Simulation summary

crystal  space group  case  theory  result  experiment
TiCu2  Cmcm  -  r2SCAN meta-GGA  a 7.918 angstrom; b 4.523 angstrom; unit cell dimension c 4.376 angstrom; volumetric mass density 7.415 g/cm³; average nearest-neighbour interatomic distance 2.561 angstrom; shortest Ti nearest-neighbour distance 2.564 angstrom  -
NiAs-type IrSn  -  under biaxial strain of -0.75% in the (11-20) plane  r2SCAN meta-GGA  a 3.980 angstrom; unit cell dimension c 5.600 angstrom; volumetric mass density 13.33 g/cm³; average nearest-neighbour interatomic distance 2.696 angstrom; shortest Ir nearest-neighbour distance 2.696 angstrom; distance from Ir to its farthest first-shell neighbor 2.800 angstrom  unstrained IrSn (NiAs type, P63/mmc): a = 3.988, c = 5.567 Å (298 K)
MnNiCd6  I4/mmm  at 12 GPa  DFT (PBEsol)  a 5.707 angstrom; unit cell dimension c 7.875 angstrom; volumetric mass density 10.21 g/cm³; average nearest-neighbour interatomic distance 2.819 angstrom; mean bond length between the Cd site and its 12 nearest neighbours 2.830 angstrom  -
potassium lithium thallium arsenide KLiTlAs  #160  -  r2SCAN meta-GGA  a 4.394 angstrom; unit cell dimension c 20.29 angstrom; volumetric mass density 4.777 g/cm³; average nearest-neighbour interatomic distance 2.891 angstrom  -